Y₄O₄TeSe (Cmmm) by MACE-MPA-0 (machine-learned potential) => incompressibility 71 GPa